Simulation summary

At the DFT (PBEsol) level, wurtzite AlN with B on 8.33% of the cation sites ((0001) film at -1% biaxial strain, one quasi-random Al44B4N48 cell) (remark: not checked against measurements) shows an open-circuit LA velocity along c, v_L^D of 11.14 km s⁻¹.
At the r²SCAN+rVV10 level, w-AlN:La with La at 16.7% of cation sites (0 GPa, Al40La8N48 quasirandom supercell, single configuration) shows an open-circuit LA velocity along c, v_L^D of 8.76 km s⁻¹.
According to HSE06 hybrid DFT, wurtzite Al0.75Sc0.25N co-doped with Mg (2.08% of cation sites) and Zr (2.08% of cation sites) (0 GPa, Al34Sc12ZrMgN48 quasirandom supercell, single configuration) has an open-circuit LA velocity along c, v_L^D of 9.17 km s⁻¹.
At the HSE06 hybrid DFT level, wurtzite AlN with Si on 2.08% of the cation sites and C on 2.08% of the anion sites (stress-free, one quasi-random Al47SiCN47 cell) shows an open-circuit LA velocity along c, v_L^D of 11.18 km s⁻¹.